When Si on the Ni site at the (011) twin boundary in MnP-type NiSi (one antisite atom per 0.66 nm²) is calculated with RPBE (remark: not checked against measurements), the ΔE_seg for the lowest-energy segregation site, bulk NiSi substitutional reference (negative = attractive) is -0.31 eV.
When the gas-phase reaction Zn(CH2Ph)Cl → ZnCl + CH2Ph is calculated with a collision-limit estimate on PBE0-D3(BJ) (remark: not checked against measurements), the upper bound on log10(k∞/s⁻¹) at 200 °C is -8.5, the upper bound on log10(k∞/s⁻¹) at 300 °C is -3.8 and the upper bound on log10(k∞/s⁻¹) at 400 °C is -0.5.